Computed values

cubic InP in F-43m, #216, stretched along [211], otherwise unconstrained by r²SCAN -> transverse strain along [01-1] at 15% tensile strain -3.4 %, transverse strain along [01-1] at 17.5% tensile strain -3.6 %, transverse strain along [01-1] at 20% tensile strain -3.7 %, transverse strain along [01-1] at 21.2% tensile strain -3.7 %, transverse strain along [01-1] at 22.5% tensile strain -3.4 %